PbNb$_2$O$_6$ (space group Amm2) by r2SCAN meta-GGA => density 6.39 g/cm³, energy above competing phases 41 meV/atom, cohesive energy 6.20 eV/atom [observed: PbNb2O6 (phase not stated): density = 6.6 g/cm³ (298 K)]
Th$_2$Re$_5$Si$_5$ (space group Amm2) by r2SCAN meta-GGA => density 12.22 g/cm³, energy above competing phases 109 meV/atom, cohesive energy 6.48 eV/atom, states at Fermi level 0.44 per eV per atom